First-principles data

An O atom (bonded to 3 In; 3.30 Å from the defect) at an O vacancy (charge 0; the missing O was bonded to 3 In and 1 Zn; nearest metals Zn at 1.6 Å, In at 1.6 Å, In at 2.3 Å, In at 2.5 Å and Ga at 3.6 Å) in amorphous InGaZnO$_{4}$ was studied in r²SCAN (remark: such values missed their lab check; a learned potential made the glass), where its electric quadrupole coupling constant C_Q of the O-17 nucleus equals 4.82 MHz and its quadrupolar asymmetry parameter η$_{Q}$ equals 0.46.

An O atom (bonded to 1 In, 1 Ga and 1 Zn at 1.81 to 2.10 Å) in amorphous In-Ga-Zn-O (In:Ga:Zn = 4:2:3) (pristine, quenched model 1) was studied in LAK on r²SCAN geometries (remark: such values missed their lab check; a learned potential made the glass), where its electric quadrupole coupling constant C_Q of the O-17 nucleus equals 6.29 MHz.